Computed values

baddeleyite-type HfO2, oxygen divacancy, O sites with 3 Hf ligands, mean bond length 2.08 Å, and 3 Hf ligands, mean bond length 2.08 Å, net spin moment 1 μB when the charge is +3 and 0 μB when it is +2 / r²SCAN (remark: the pair isn't bound at some charges; the host also self-traps holes; such values missed their lab check) / emission FWHM at 0 K for hole capture in charge state +2 0.42 eV
4H-SiC, C-site B complexed with Si-site Mg, kk configuration on the C and Si sublattices, M = 0 μ_B (q = -1) and 1 μ_B (q = -2), metastable structure at q = -1 / HISS (remark: such values missed their lab check) / FWHM at 0 K of the luminescence from electron capture by a centre of charge -1 0.46 eV / emission FWHM at 0 K for hole capture in charge state -2 0.43 eV
ordered Hf0.5Zr0.5O2 (Pc), Hf-site Ga complexed with a missing O atom, O position, neighbour shell 2 Hf + 1 Zr averaging 2.11 Å, spin moment 1 μB at q = 0, 0 μB at q = -1 / HSE (remark: one charge is never the lowest (negative U); one vibration describes it poorly; the host also self-traps holes; such values missed their lab check) / emission FWHM at 0 K for hole capture in charge state -1 0.46 eV
GaN, N-site P complexed with a H interstitial, μ_tot(q = 0) = 1 μB, μ_tot(q = -1) = 0 μB, q = 0 in a metastable atomic configuration / DD-r2SCAN (remark: one charge is never the lowest (negative U); such values missed their lab check) / FWHM at 0 K of the luminescence from electron capture by a centre of charge 0 0.55 eV / emission FWHM at 0 K for hole capture in charge state -1 0.37 eV
wurtzite AlN (P63mc), Zn on Al's site next to a vacancy of N, net spin 1 μB at charge +1 and 0 μB at charge 0 / HISS (remark: such values missed their lab check) / FWHM at 0 K of the luminescence from electron capture by a centre of charge +1 0.55 eV / emission FWHM at 0 K for hole capture in charge state 0 0.53 eV
beta-Ga2O3 (C2/m), S on O's site next to a vacancy of O, on the O site with 3 Ga neighbours at a mean 1.91 Å and the O site with 4 Ga neighbours at a mean 2.01 Å, net spin 0 μB at charge +2 and 1 μB at charge +1, in a metastable form at charge +1 / DD-r2SCAN (remark: one charge is never the lowest (negative U); the host also self-traps holes; such values missed their lab check) / emission FWHM at 0 K for hole capture in charge state +1 0.56 eV
alpha-Al2O3 (R-3c), Ag on Al's site, net spin 0 μB at charge +2 and 1 μB at charge +1 / DD-r2SCAN (remark: a lower electronic state was found; such values missed their lab check) / FWHM at 0 K of the luminescence from electron capture by a centre of charge +2 0.75 eV
quartz (SiO2) (P3221), O-site C complexed with O-site F, net spin moment: 0 μB for charge +3, 1 μB for charge +2 / DD-r2SCAN (remark: one charge is never the lowest (negative U); the pair isn't bound at some charges; an unsure charge correction; such values missed their lab check) / FWHM at 0 K of the luminescence from electron capture by a centre of charge +3 0.79 eV
wurtzite BeO (P63mc), vacancy of Be, net spin 1 μB at charge -1 and 0 μB at charge -2 / HSE (remark: such values missed their lab check) / FWHM at 0 K of the luminescence from electron capture by a centre of charge -1 0.93 eV
Si, B on a lattice site complexed with a Mn interstitial, net spin moment: 5 μB for charge +1, 4 μB for charge 0 / HSE (remark: such values missed their lab check) / FWHM at 0 K of the luminescence from electron capture by a centre of charge +1 0.09 eV / emission FWHM at 0 K for hole capture in charge state 0 0.12 eV
GaAs, Ga-site Zn complexed with a missing As atom, net spin moment: 0 μB for charge +2, 1 μB for charge +1 / HSE (remark: one charge is never the lowest (negative U); such values missed their lab check) / FWHM at 0 K of the luminescence from electron capture by a centre of charge +2 0.11 eV
InGaZnO4 (P2/m), Zn-site Mg complexed with O-site N, no cation disorder, O site with first shell of 2 Ga + 2 Zn at mean distance 2.03 Å, net spin moment 1 μB in charge state 0 and 0 μB in charge state -1 / DD-r2SCAN (remark: the pair isn't bound at some charges; such values missed their lab check) / emission FWHM at 0 K for hole capture in charge state -1 0.50 eV
cubic BAs (F-43m), B-site Cu, net spin moment: 2 μB for charge 0, 1 μB for charge -1 / HSE (remark: the spin is unsure; such values missed their lab check) / FWHM at 0 K of the luminescence from electron capture by a centre of charge 0 0.12 eV
β-Si3N4 (P63/m), Si-site Ti complexed with a missing N atom, 3-fold Si-coordinated N site, mean distance 1.73 Å, total magnetic moment 1 μB for q = 0 and 0 μB for q = -1 / HSE (remark: such values missed their lab check) / FWHM at 0 K of the luminescence from electron capture by a centre of charge 0 0.57 eV / emission FWHM at 0 K for hole capture in charge state -1 0.55 eV
baddeleyite (ZrO2), Zr-site Nb, net spin moment: 0 μB for charge +1, 1 μB for charge 0 / DD-r2SCAN (remark: the host also self-traps holes; such values missed their lab check) / emission FWHM at 0 K for hole capture in charge state 0 0.58 eV
C (Fd-3m), As on C's site next to interstitial H, net spin 1 μB at charge +1 and 0 μB at charge 0, in a metastable form at charge 0 / r²SCAN (remark: the pair isn't bound at some charges; such values missed their lab check) / FWHM at 0 K of the luminescence from electron capture by a centre of charge +1 0.34 eV / emission FWHM at 0 K for hole capture in charge state 0 0.29 eV
cubic Y2O3 (Ia-3), Y-site Fe, 6-fold O-coordinated Y site, mean distance 2.28 Å, total magnetic moment 3 μB for q = +2 and 4 μB for q = +1 / HSE (remark: such values missed their lab check) / FWHM at 0 K of the luminescence from electron capture by a centre of charge +2 0.61 eV